crystal; space group; case; method; electron affinity [eV]
LiMnF4(010) slab; P2_1/c, monoclinic; 9.3 Å film; DFT-r2SCAN; 5.8